Q: What does DFT (r2SCAN) give for Rh2ZrGa in I4/mmm?
A: The elastic constant (C11) is 257 GPa, the elastic constant (C12) is 173 GPa, the elastic constant (C13) is 159 GPa, the elastic constant (C33) is 276 GPa, the elastic constant (C44) is 86.4 GPa and the elastic constant (C66) is 133 GPa.

Q: What does r²SCAN+rVV10 give for BaAuScTe3 in P21/m?
A: The elastic constant (C44) is 21.4 GPa, the elastic constant (C55) is 14.7 GPa, the elastic constant (C66) is 35.7 GPa, the elastic constant (C15) is -7.9 GPa, the elastic constant (C25) is -3.7 GPa and the elastic constant (C35) is 5.1 GPa.

Q: What does DFT (r2SCAN) give for Mg2NiCu3 in R-3m, #166?
A: The elastic constant (C11) is 189 GPa, the elastic constant (C12) is 77.2 GPa, the elastic constant (C13) is 71.0 GPa, the elastic constant (C33) is 194 GPa, the elastic constant (C44) is 46.8 GPa and the elastic constant (C14) is 10.1 GPa.

Task: estimate the DFT (r2SCAN) result for CaYPdAu in Amm2, #38.
Answer: elastic constant (C44) 23.0 GPa, elastic constant (C55) 33.3 GPa and elastic constant (C66) 31.8 GPa

Q: What does DFT (r2SCAN) give for Sc2HfZr6 in C2/m, #12?
A: The elastic constant (C46) is 5.2 GPa.

Task: estimate the r²SCAN+rVV10 result for La6Bi2As3Te in C2/m.
Answer: elastic constant (C46) -9.7 GPa

Q: What does r²SCAN+U give for MnCr2WO8 in Cmmm, #65?
A: The elastic constant (C11) is 560 GPa, the elastic constant (C12) is 28.8 GPa, the elastic constant (C13) is 167 GPa, the elastic constant (C22) is 418 GPa, the elastic constant (C23) is 134 GPa and the elastic constant (C33) is 460 GPa.

Task: estimate the DFT (r2SCAN) result for Sc4CoCu2Al in R-3m, #166.
Answer: elastic constant (C11) 153 GPa, elastic constant (C12) 71.9 GPa, elastic constant (C13) 42.5 GPa, elastic constant (C33) 178 GPa, elastic constant (C44) 46.1 GPa and elastic constant (C14) -12.1 GPa

Q: What does DFT (r2SCAN) give for CaAu2(SO4)4 in C2/m, #12?
A: The elastic constant (C44) is 16.9 GPa, the elastic constant (C55) is 12.2 GPa, the elastic constant (C66) is 11.2 GPa, the elastic constant (C15) is 8.0 GPa, the elastic constant (C25) is 5.2 GPa and the elastic constant (C35) is 7.3 GPa.

Q: What does r²SCAN+rVV10 give for CH3O3PSn (tin(II) methylphosphonate) in P21/c, #14?
A: The elastic constant (C46) is -1.9 GPa.

Q: What does DFT (r2SCAN) give for Y6GeS5 in C2/m?
A: The elastic constant (C44) is 76.6 GPa, the elastic constant (C55) is 76.6 GPa, the elastic constant (C66) is 57.1 GPa, the elastic constant (C15) is -26.9 GPa, the elastic constant (C25) is 26.3 GPa and the elastic constant (C35) is 0.2 GPa.

Task: estimate the DFT (r2SCAN) result for WIr7 in Fm-3m, #225.
Answer: elastic constant (C11) 632 GPa, elastic constant (C12) 249 GPa and elastic constant (C44) 285 GPa

Task: estimate the DFT (r2SCAN) result for Fe3Ge4 in C2/m, #12.
Answer: elastic constant (C46) 20.4 GPa

Q: What does DFT (r2SCAN) give for ScZr3Pd4 in I4/mmm, #139?
A: The elastic constant (C11) is 179 GPa, the elastic constant (C12) is 99.2 GPa, the elastic constant (C13) is 128 GPa, the elastic constant (C33) is 167 GPa, the elastic constant (C44) is 35.3 GPa and the elastic constant (C66) is 22.1 GPa.

Q: What does DFT (r2SCAN) give for CoNi5 in Cmmm?
A: The elastic constant (C44) is 156 GPa, the elastic constant (C55) is 153 GPa and the elastic constant (C66) is 148 GPa.

Task: estimate the DFT (r2SCAN) result for Ba3Al4O9 in P-1.
Answer: elastic constant (C45) -0.9 GPa, elastic constant (C46) -1.4 GPa and elastic constant (C56) 6.7 GPa

Task: estimate the DFT (r2SCAN) result for Ba3ScNb2O9 in P-3m1, #164.
Answer: elastic constant (C11) 295 GPa, elastic constant (C12) 99.5 GPa, elastic constant (C13) 104 GPa, elastic constant (C33) 292 GPa, elastic constant (C44) 102 GPa and elastic constant (C14) -6.5 GPa

Q: What does DFT (r2SCAN) give for Y4PNS2 in P2/m, #10?
A: The elastic constant (C11) is 200 GPa, the elastic constant (C12) is 53.3 GPa, the elastic constant (C13) is 66.8 GPa, the elastic constant (C22) is 198 GPa, the elastic constant (C23) is 65.0 GPa and the elastic constant (C33) is 176 GPa.

Task: estimate the r²SCAN+rVV10 result for Tl2ZrS3 in P21/m, #11.
Answer: elastic constant (C44) 23.3 GPa, elastic constant (C55) 24.4 GPa, elastic constant (C66) 15.6 GPa, elastic constant (C15) 6.1 GPa, elastic constant (C25) -10.3 GPa and elastic constant (C35) 4.2 GPa

Task: estimate the DFT (r2SCAN) result for Ba3Cu2 in P-3m1, #164.
Answer: elastic constant (C11) 32.0 GPa, elastic constant (C12) 10.7 GPa, elastic constant (C13) 14.9 GPa, elastic constant (C33) 27.7 GPa, elastic constant (C44) 14.5 GPa and elastic constant (C14) -6.2 GPa

Q: What does DFT (r2SCAN) give for Y6RhSn2 in P-62m, #189?
A: The elastic constant (C11) is 89.1 GPa, the elastic constant (C12) is 46.3 GPa, the elastic constant (C13) is 58.3 GPa, the elastic constant (C33) is 70.3 GPa and the elastic constant (C44) is 41.1 GPa.

Q: What does DFT (r2SCAN) give for La3CoC4 in C2/m?
A: The elastic constant (C44) is 56.7 GPa, the elastic constant (C55) is 43.8 GPa, the elastic constant (C66) is 11.8 GPa, the elastic constant (C15) is -38.8 GPa, the elastic constant (C25) is 5.0 GPa and the elastic constant (C35) is 15.6 GPa.

Task: estimate the DFT (r2SCAN) result for BaAg2ZnSn in Imm2, #44.
Answer: elastic constant (C44) 24.0 GPa, elastic constant (C55) 29.1 GPa and elastic constant (C66) 9.2 GPa

Task: estimate the r²SCAN+U result for CrAsO4 (chromium arsenate) in Cmcm, #63.
Answer: elastic constant (C11) 314 GPa, elastic constant (C12) 99.3 GPa, elastic constant (C13) 73.9 GPa, elastic constant (C22) 152 GPa, elastic constant (C23) 65.8 GPa and elastic constant (C33) 160 GPa